pair of neutral O and Ba atoms in vacuum, most stable electronic state found, E = 0 for the dissociated atoms by scalar-relativistic ωB97M-V (remark: not checked against measurements) → interaction energy (0.5 Å apart) 869.9 eV, interaction energy (0.6 Å apart) 497.4 eV, interaction energy (0.7 Å apart) 303.9 eV, interaction energy (0.8 Å apart) 189.1 eV, interaction energy (0.9 Å apart) 113.9 eV, interaction energy (1 Å apart) 66.07 eV